Calculated properties

At the r2SCAN+D3(BJ) level, the (10-10) surface of Sc3AgAl3Ge2 (space group P-62m) (5.8 Å film) shows a surface energy of 1.5 J/m2.
At the PET-MAD-S 1.6 (machine-learned potential) level, a (001) slab of Sr4IrPd (space group C2/c, #15) (thickness t = 6.4 Å) shows a surface energy of 0.3 J/m2.
According to HSEsol, the (110) surface of TiMoGe4 (space group F222) (8.5 Å film) (remark: doubtful: it includes the strain energy of another functional's geometry) has a surface energy of 1.8 J/m2.
At the TM level, a (100) slab of TlSe-type In0.5Ga0.5Se (space group I4/mcm, #140) (thickness t = 12.2 Å) (remark: doubtful: it includes the strain energy of another functional's geometry) shows a surface energy of 0.2 J/m2.
According to PET-OMat-S (machine-learned potential), a (10-10) slab of Ca3AuIn3Ge2 (space group P-62m, #189) (thickness t = 12.7 Å) has a surface energy of 0.7 J/m2.
At the MACE-MPA-0 (machine-learned potential) level, a (010) slab of strontium disulfide (space group C2/c, #15) (thickness t = 6.7 Å) shows a surface energy of 0.7 J/m2.
According to DFT-r2SCAN, a (010) slab of La6PS5 (space group C2/m, #12) (thickness t = 6.2 Å) has a surface energy of 1.0 J/m2.
According to PET-OMat-S (machine-learned potential), a (100) slab of gallium(II) iodide (space group C2, #5) (thickness t = 16.5 Å) has a surface energy of 0.0 J/m2.
According to r2SCAN+rVV10, the (111) surface of CrRh3 (space group Pm-3m) (8.6 Å film) has a surface energy of 2.6 J/m2.
At the HISS level, the (10-11) surface of geikielite (MgTiO3) (space group R-3) (4.2 Å film) (remark: doubtful: it includes the strain energy of another functional's geometry) shows a surface energy of 1.2 J/m2.
According to optB88-vdW, the (10-10) surface of Y3Sb2S (space group P-3m1) (14.4 Å film) (remark: doubtful: it includes the strain energy of another functional's geometry) has a surface energy of 1.5 J/m2.
According to MS1, the (11-20) surface of Ti2GaC (space group R-3m) (4.6 Å film) (remark: doubtful: it includes the strain energy of another functional's geometry) has a surface energy of 2.5 J/m2.
At the r2SCAN+SOC level, the (111) surface of Rb2NbCl6 (space group Fm-3m) (17.2 Å film) (remark: doubtful: it includes the strain energy of another functional's geometry) shows a surface energy of 0.1 J/m2.
At the MACE-MPA-0 (machine-learned potential) level, a (11-20) slab of ordered Mg0.2Cd0.8S (space group R3m, #160) (thickness t = 8.2 Å) shows a surface energy of 0.4 J/m2.
At the r2SCAN+SOC level, the (100) surface of BaNiGe (space group Pnma) (11.7 Å film) shows a surface energy of 0.8 J/m2.
According to DFT (LDA), a (0001) slab of VRh3 (space group P63/mmc, #194) (thickness t = 6.4 Å) (remark: doubtful: it includes the strain energy of another functional's geometry) has a surface energy of 2.9 J/m2.